First-principles data

monolayer SnSe in the SnS structure, biaxial strain of -2%, optimized from a polar starting geometry / HSE06 on r²SCAN+rVV10 geometries (remark: not checked against measurements) / in-plane dipole moment per unit area (2D polarization) 278 pC/m / effective charge per metal atom averaged over the polar displacement 5.2 e